First-principles data

Compound & Space group & Method & Remark & Magnetic moment per atom [μ_B/atom] \\
\hline
monoclinic Ru$_2$VO$_5$ & P2/c & r2SCAN+U & - & 0.00 \\
LiFe2Pd3Al6 & P-3m1 & LDA & - & 0.00 \\
tetragonal MgZn$_2$Be$_2$Te$_5$ & P-4m2 & r2SCAN+rVV10 & - & 0.00 \\
cubic Y$_2$CoSe$_4$ & Fd-3m & r2SCAN+rVV10 & - & 0.00 \\
orthorhombic IrO(AsO$_4$) & Pnma & r2SCAN+rVV10 & - & 0.00 \\
GeTe & Cmcm & r2SCAN+rVV10 & - & 0.00 \\
CaSO4 & P213 & r²SCAN & - & 0.00 \\
monoclinic Sc$_2$B$_3$N$_5$ & P2$_1$/c & r²SCAN & - & 0.00 \\
srebrodolskite (dicalcium ferrite) & - & r2SCAN+U & - & 0.00 \\
monoclinic CaMoFe & P2$_1$/m & r²SCAN & - & 0.00 \\
monoclinic silver antimonate & C2/m & r²SCAN & - & 0.00 \\
triclinic Sb$_2$B$_4$O$_8$(C$_2$O$_4$) & P-1 & r2SCAN+rVV10 & - & 0.00 \\
monoclinic BeMoO$_3$ & P2$_1$ & r²SCAN & - & 0.00 \\
cubic cobalt diselenide & Pa-3 & vdW-DF-cx & the magnetic order is undecided & 0.12 \\
orthorhombic K$_2$Ba$_2$SCl$_4$ & Cmc2$_1$ & r²SCAN & - & 0.00 \\
monoclinic Ga$_2$Ge & P2/m & r²SCAN & - & 0.00 \\
Fe3TiO6 & Cm & r2SCAN+U & - & 0.40 \\
rhombohedral LiSr$_3$OsO$_6$ & R-3c & r²SCAN & - & 0.00 \\
Cu8MnTa10F60 & I4/m & r2SCAN+U & the magnetic order is undecided & 0.06 \\
CuHfSnO5 & P212121 & r2SCAN+rVV10 & - & 0.00 \\
WZn3As4 & Pmn21 & r2SCAN+rVV10 & - & 0.00 \\
orthorhombic Sr$_3$WP$_4$ & Pbca & r²SCAN & - & 0.00 \\
tetragonal Mn$_{18}$Be$_8$AlSi$_{27}$ & P4mm & r²SCAN & - & 0.00 \\
monoclinic BaPd$_3$Si$_5$ & Cm & r²SCAN & - & 0.00 \\
trigonal NiGe$_4$ & P-3m1 & r²SCAN & - & 0.00 \\
hexagonal Ca$_6$Cu$_5$PS$_7$ & P6$_3$/mmc & r²SCAN & - & 0.00 \\
rhombohedral Y$_5$FeRh$_4$H$_{30}$ & R-3m & PBEsol & the magnetic order is undecided & 0.02 \\
Sb2B4O5F8 & P1 & r2SCAN+rVV10 & - & 0.00 \\
triclinic Ba$_3$YWAs$_5$ & P-1 & HSE06 & - & 0.00 \\
cubic KScIn$_2$F$_6$ & Fm-3m & r²SCAN & - & 0.00 \\
tetragonal V$_3$Cr$_5$Ag$_2$ & P4mm & r²SCAN & the magnetic order is undecided & 0.14 \\
SrGa2Sn3 & C2/m & r²SCAN & - & 0.00 \\